DFT results

formula; space group; system; theory; result
ordered AgBr0.2I0.8; #139; (110)-plane biaxial strain: +1%; r2SCAN; "energy difference ΔE with respect to the unstrained lattice 0.938 meV/atom; average of the two in-plane principal stresses (tension taken as positive) 0.522 GPa"
delafossite CuInO2; #166; +1.5% axial strain in the [11-20] direction; MACE-MPA-0 (machine-learned potential); "energy difference ΔE with respect to the unstrained lattice 1.063 meV/atom; tension-positive uniaxial stress 1.578 GPa"
Hf1 S6 Sn1 Zr1; #8; (001) in-plane biaxial strain of +2%, no out-of-plane cell relaxation; r2SCAN+D3(BJ); "energy difference ΔE with respect to the unstrained lattice 9.159 meV/atom; average of the two in-plane principal stresses (tension taken as positive) 3.076 GPa"
Al3 As1 P2; #156; (0001)-plane biaxial strain: +2.25%; PBEsol; "energy difference ΔE with respect to the unstrained lattice 11.39 meV/atom; average of the two in-plane principal stresses (tension taken as positive) 3.728 GPa"
monoclinic Ba2BiSbO6; -; +2% axial strain in the [100] direction; r2SCAN; "energy difference ΔE with respect to the unstrained lattice 3.220 meV/atom; tension-positive uniaxial stress 3.237 GPa"
wurtzite ZnS; -; applied [0001]–[11-20] shear of +4.5%; WC; "energy difference ΔE with respect to the unstrained lattice 3.223 meV/atom; stress in shear 1.164 GPa"
beta-cristobalite SiO2; #122; (110)-plane biaxial strain: +4.5%; non-SCC DFTB (tight binding); "energy difference ΔE with respect to the unstrained lattice 17.73 meV/atom; average of the two in-plane principal stresses (tension taken as positive) 4.300 GPa"
GaAl3P2Bi2; R3m; -1.5% biaxial strain in the (0001) plane; MACE-MPA-0 (machine-learned potential); "energy difference ΔE with respect to the unstrained lattice 3.360 meV/atom; average of the two in-plane principal stresses (tension taken as positive) -1.368 GPa"